Nb2MoRh (space group P4/mmm, No. 123), (100) surface plane, outermost layer 2 Nb, subsurface MoRh by DFT-r2SCAN -> E_vac − EF 4.03 eV
Ba2RhPdIn6 (space group Immm, No. 71), (101) surface plane, outermost layer Pd, subsurface 2 In by DFT-r2SCAN -> E_vac − EF 4.00 eV